* amorphous Hf2Si2O5N2, reaction Hf-N + H2O → Hf-OH + H-N of one molecule with one Hf-N bond, at one 2.12 Å bond picked as typical, with the attacked Hf bonded to 3 O and 2 N, and the leaving N to 1 Si and 2 Hf at angles of 99° and 135° to the bond: r²SCAN+rVV10 (remark: a learned potential made the glass; other bonds change too; the attacked bond doesn't fully break) zero-point correction to the reaction energy (from the free gas and the empty glass) 0.13 eV
* joint attack of aqueous HF and H3O⁺ on cluster-modeled low-k organosilicate (Si(CH3)(OH)2-OH) with Si-O bond rupture, explicit solvation by 3 extra waters, 1 molar etchant in preassociated form, associative channel: r²SCAN-D4/SMD//B3LYP-D4 (remark: this method missed its lab check) Gibbs energy of the reactant complex relative to the separated reactants (25 °C) 17.4 kJ/mol, Gibbs energy of the first transition state relative to the separated reactants (Si-F forms and 3 H transfers, 25 °C) 59.3 kJ/mol, Gibbs energy of the first intermediate relative to the separated reactants (adduct, 25 °C) 25.1 kJ/mol, Gibbs energy of the second intermediate relative to the separated reactants (adduct, 25 °C) 24.8 kJ/mol, Gibbs energy of the product complex relative to the separated reactants (25 °C) -8.2 kJ/mol
* rhombohedral ZnInGaO4 (indium gallium zinc oxide) (space group R3m), Ge_Ga, ordered host, defect in charge state +1: HSE distance from Ge to O (the 3 nearest O) 1.84 Å, stretching force constant between Ge and O (the 3 nearest O) 12.2 eV/Å², distance from Ge to O (the 4th to 5th nearest O) 1.89 Å, stretching force constant between Ge and O (the 4th to 5th nearest O) 7.6 eV/Å²
* amorphous SiO2 with 4.1 OH/nm², band of the symmetric Si-Cl stretch of Cl bonded to Si (mixed with the skeletal bend at SiH bonded to two Cl and O; one mode per cell) at the reacting site after the step O-H* + SiHCl3 → O-SiHCl2* + HCl, 1.5 nm² surface cell: rev-vdW-DF2 (remark: one small patch, and a learned potential made the glass; the product may have lower forms) mean length of the stretching bonds 2.067 Å
* migration of the cyclo[CCHCHCHCH] ligand from Rh(cyclo[CCHCHCHCH])(cod)* onto the Rh(111) surface, leaving Rh(cod)*, cod: 1,5-cyclooctadiene: RPBE//rev-vdW-DF2 activation barrier from the adsorbed reactant 0.54 eV
* isolated MgO(110) slab of 10 cation planes built from the B1 (Fm-3m) phase, unpassivated: r²SCAN+rVV10 (remark: not checked against measurements) mean cation Bader charge in cation layer 1 (counted from the surface, mean of both faces) 1.65 e, mean cation Bader charge in cation layer 2 (counted from the surface, mean of both faces) 1.66 e, mean cation Bader charge in cation layer 3 (counted from the surface, mean of both faces) 1.67 e, mean cation Bader charge in cation layer 4 (counted from the surface, mean of both faces) 1.67 e, mean cation Bader charge in cation layer 5 (counted from the surface, mean of both faces) 1.67 e
* the aqueous equilibrium [AlF(H2O)5]²⁺ ⇌ [AlF(OH)(H2O)4]⁺ + H⁺: r²SCAN-D4/SMD//B3LYP-D4 with no outer waters and a literature proton hydration energy (remark: the same calculation in ωB97M-V/SMD missed its lab check; the method's mean absolute error on like measurements is 4.0 log units) pKa at 25 °C 0.4
* reaction Hhfac* → hfac* + H* on Cu(111), Hhfac: hexafluoroacetylacetone (enol), hfac: hexafluoroacetylacetonate: r²SCAN+rVV10//rev-vdW-DF2 (remark: the same calculation in rev-vdW-DF2 missed its lab check) activation barrier from the adsorbed reactant 0.63 eV, energy of the transition state relative to the gas-phase reactant -0.04 eV
* alpha-alumina (space group R-3c), Ga_Al, total magnetic moment 1 μB for q = +1 and 0 μB for q = 0: HISS (remark: this method missed its lab check) transition level above valence band (+1/0) 0.63 eV, transition level below conduction band (+1/0) 8.82 eV
* hexagonal TaSi2 (tantalum disilicide) (space group P6222), Co_Si: r²SCAN (remark: not checked against measurements) solution energy (against bulk Co and bulk Si) 1.00 eV
* the reaction Si2H6* + F* → SiH3SiH2* + HF* on Ir(111) precovered with 11.6 F per nm², 1.03 nm² cell: optB88-vdW//rev-vdW-DF2 (remark: the same calculation in rev-vdW-DF2 missed its lab check on clean surfaces' barriers; a pose with a barely broken bond is lower; an adsorbate has partly split; an adsorbed state may be short-lived; it may split as it lands; only an estimate, as no saddle converged) activation barrier from the separately adsorbed reactants 0.48 eV
* 2H-aluminum nitride, O_N, charge -1, atom: O with 3 Al at 1.74 to 1.83 Å, part of the defect: r²SCAN ΔSCF (remark: such values missed their lab check) core-level O 1s binding-energy shift (relative to O on N's site at charge +1) -3.47 eV, initial-state part of the O 1s shift (relative to O on N's site at charge +1) -3.43 eV, final-state (screening) part of the O 1s shift (relative to O on N's site at charge +1) -0.04 eV
* S_Co in FM Co(0001) (site depth 4.0 Å): rev-vdW-DF2 height of S above the clean surface's top atoms -4.05 Å, displacement of S from the lattice site 0.08 Å, distance from S to the nearest Co 2.40 Å, Bader charge of S -0.69 e, change in the slab's magnetic moment -1.6 μB, largest displacement of a host atom 0.04 Å
* gaseous Zn(OH)(Me-amd), name: (N,N'-dimethylacetamidinato)(hydroxo)zinc: B2GP-PLYP-D3(BJ)//ωB97X-D3(BJ) (remark: not checked against measurements) vertical ionization energy 7.91 eV, adiabatic ionization energy 7.70 eV
* hydrogenated amorphous carbon (a-C:H) with 36% H (modelled as C96H54), one H2O molecule, at one cell's bottleneck, in a ring of 17 C atoms, centred 1.56 Å from the nearest atom of the undisturbed glass, closest contact O to H 1.92 Å, at the transition state: r²SCAN+rVV10 (remark: the glass is a bond-switching model; for the intact gas, which may also react with the glass) Bader charge of the molecule -0.03 e, longest bond length in the molecule 0.975 Å, largest displacement of an atom of the glass 0.58 Å, strain energy of the glass 0.52 eV
* orthorhombic PtSi (platinum silicide) (space group Pnma), suspended (010)-oriented film, 0.18 nm in thickness,, 1 ML, T = 300 K, I ∥ [100]: PBEsol on rescaled r²SCAN geometries (remark: not checked against measurements; as cut, the layer is separate chains rather than a bonded sheet; partly reconstructed from the ideal cut; very sensitive to the Fermi level) ballistic conductance per width 0.995 G₀/nm, ballistic conductance per cross-sectional area 0.429 ×10¹⁵ S/m², ratio to the bulk's ballistic conductance per area 0.952, ratio to the bulk's conductivity (at the same constant relaxation time) 0.371